Ag2 Mg1 S4 Sn1 in P-42m, vanadium substitutional on Sn, at the chemical potential limit most favorable to the defect | r2SCAN with HSE06 band edges | formation energy with Fermi level in mid gap: 0.66 eV
As4 Cd1 Mg1 Si2 in I-4, antisite Cd on the Mg sublattice, at the chemical potential limit most favorable to the defect | r2SCAN with HSE06 band edges | formation energy with Fermi level in mid gap: 0.03 eV
α-quartz-type GaAsO4 in P3_121, interstitial H atom, at the chemical potential limit most favorable to the defect | r2SCAN with HSE06 band edges (remark: further charges may be stable) | formation energy with Fermi level in mid gap: 0.45 eV
Cu2InGaS4 in I-4, Cu vacancy, site 2a at 0 0 0, in the growth that favours it most | r2SCAN with HSE06 band edges | formation energy with Fermi level in mid gap: 0.06 eV
Al1 Cu2 In1 Te4 in I-4, antisite In on the Al sublattice, at the chemical potential limit most favorable to the defect | r2SCAN+rVV10 with HSE06 band edges | formation energy with Fermi level in mid gap: 0.04 eV
Be1 Cd1 P4 Si2 in I-4, antisite Be on the Si sublattice, 2b site (0, 0, 0.5), under growth conditions most favorable to the defect | r2SCAN with HSE06 band edges (remark: further charges may be stable) | formation energy with Fermi level in mid gap: 1.09 eV
Cu2 Te3 Zr1 in C2/m, missing Cu atom, Wyckoff 4i, x = 0.29, y = 0, z = 0.58, growth conditions giving the defect its lowest formation energy | r2SCAN+rVV10 with HSE06 band edges | formation energy with Fermi level in mid gap: 0.04 eV
thortveitite (Sc2Si2O7) in C2/m, interstitial H atom, at the chemical potential limit most favorable to the defect | r2SCAN with HSE06 band edges | formation energy with Fermi level in mid gap: 1.11 eV
ordered Sr0.5Ca1.5Ge in Pmc2_1, La substitutional on Ca, 2b site (0.5, 0.43, 0.04), under growth conditions most favorable to the defect | r2SCAN with HSE06 band edges | formation energy with Fermi level in mid gap: -0.02 eV
Cu2 In2 S1 Te3 in C2, Sn substitutional on In, at the chemical potential limit most favorable to the defect | r2SCAN+rVV10 with HSE06 band edges | formation energy with Fermi level in mid gap: 0.53 eV
Bi25GaO39 in P1, interstitial Bi, in the growth that favours it most | r2SCAN with HSE06 band edges (remark: further charges may be stable) | formation energy with Fermi level in mid gap: 1.44 eV
arsenopyrite-type RuSbS, O substitutional on S, at the chemical potential limit most favorable to the defect | r2SCAN with HSE06 band edges (remark: further charges may be stable) | formation energy with Fermi level in mid gap: 1.44 eV
α-TeO2 in P41212, interstitial Li, in the growth that favours it most | r2SCAN with HSE06 band edges (remark: further charges may be stable) | formation energy with Fermi level in mid gap: 0.93 eV
RuAsSe in P21, Ru vacancy, site 2a at 0.22 0.5 0.96, in the growth that favours it most | r2SCAN with HSE06 band edges (remark: further charges may be stable) | formation energy with Fermi level in mid gap: 1.88 eV
AsS2 in P21, Br on S's site, site 2a at 0.32 0.51 0.44, in the growth that favours it most | r2SCAN+rVV10 with HSE06 band edges | formation energy with Fermi level in mid gap: 1.43 eV
Cs1 Se3 Tm1 Zn1 in Cmcm, Li substitutional on Zn, at the chemical potential limit most favorable to the defect | r2SCAN+rVV10 with HSE06 band edges (remark: further charges may be stable) | formation energy with Fermi level in mid gap: -0.53 eV